V_O with added H near the a-HfO₂/a-SiO₂ interface, 1.2 Å from interface 1 on the amorphous HfO₂ side by r²SCAN (remark: one site in one model; shallow levels aren't counted; the passivant doesn't stay bonded at the defect; includes a wider rearrangement of the stack; its rebonding leaves an atom further out short of a bond; its depth differs with its charge) => thermodynamically stable charge state with E_F at the valence band maximum of amorphous HfO₂ 3 e, equilibrium defect charge in the n-type limit, E_F = E_C of amorphous HfO₂ -1 e
oxygen vacancy near the a-HfO₂/a-Al₂O₃ interface, 0.1 Å from interface 1 on the amorphous Al₂O₃ side by HSE06 (remark: one site in one model; shallow levels aren't counted; probably a metastable form; a lower structure may be missing) => thermodynamically stable charge state with E_F at the valence band maximum of amorphous HfO₂ 2 e